Calculated properties

formula, space group, expt., functional, remark, formation energy per atom [eV per atom]
NaBe4P3, R-3m, -, HSE06, doubtful: it includes the strain energy of another functional's geometry, -0.40
RuPtRhAl3, Amm2, -, BEEF-vdW, -, -0.72
CaZnF5, C2/c, -, r²SCAN, -, -2.85
LiCu₂Rh₃S₆, "R3̄, #148", -, r²SCAN, -, -0.59
MoPt₃, "P4/mmm, #123", -, optB88-vdW, doubtful: it includes the strain energy of another functional's geometry, -0.24
Sn4TeSeS6, R3m, -, optPBE-vdW, -, -0.41
zinc-blende GaN, "F4̄3m, #216", "GaN (P63mc): formation enthalpy -37.7 kcal/mol, or -0.817 eV/atom (N2 equilibrium pressure)", vdW-DF3-opt2, -, -0.61
Mg₂Y₂Ag₃Au, "I4mm, #107", -, PBEsol, -, -0.40
Sc₃Hf₂ZrRu₆, "Immm, #71", -, r²SCAN, -, -0.76
AgAuSn, I4mm, -, r²SCAN, -, -0.01
Ga₆N₂P₃As, "P3m1, #156", -, r²SCAN, -, -0.30
Ga₂AlAs₃, "C222, #21", -, r²SCAN, -, -0.51
Na4RaP2, R-3m, -, PET-MAD-S 1.6 (machine-learned potential), -, -0.62
ErAu₅, "F4̄3m, #216", -, PBEsol, -, -0.45
HgIn₂PbCl₄, "C2/m, #12", -, optB88-vdW, doubtful: it includes the strain energy of another functional's geometry, -1.04
ordered CuGaSe₀.₅Te₁.₅, "C2, #5", -, PET-OMat-S (machine-learned potential), -, -0.32
ordered GaP₀.₂₅As₀.₅Sb₀.₂₅, "P4̄2m, #111", -, PET-OMAD-S (machine-learned potential), -, -0.26
NbTa7, P4/mmm, -, PET-OMat-S (machine-learned potential), -, 0.00
Mg4HfSnO8, F-43m, -, BLYP, -, -2.76
Na2CuSnCl6, R3, -, optB88-vdW, doubtful: it includes the strain energy of another functional's geometry, -1.39
Hf3Ru2Ni, P4/mmm, -, WC, doubtful: it includes the strain energy of another functional's geometry, -0.63
PbNbP₂O₈, "C2/m, #12", -, PBEsol, -, -2.21
ScAlN2, C2/m, -, PET-OMAD-S (machine-learned potential), -, -1.61
Y2PtNi, P4/mmm, -, MS-B86bl, -, -0.76
Ga₃AlN₃Sb, "R3m, #160", -, r²SCAN, -, -0.15
ordered MgSi₀.₅Ge₀.₅P₂, "I4̄, #82", -, r2SCAN+rVV10, -, -0.46
Hf₃Se, "Cmcm, #63", -, SevenNet-0 (machine-learned potential), doubtful: it relaxed to a cell whose proportions differ from the given one's by over 8%, -0.66
AgSn2, I4/mcm, -, r2SCAN-L, -, 0.12
ScCdPt2In2, P-4m2, -, PET-OMAD-S (machine-learned potential), -, -0.59
BaSr₂O₃, "Immm, #71", -, MS1, -, -2.60
Sc₆CoIr₃Sn₂, "I4mm, #107", -, SevenNet-0 (machine-learned potential), -, -0.84
ScPdIn₂, "P4/mmm, #123", -, PBEsol, -, -0.53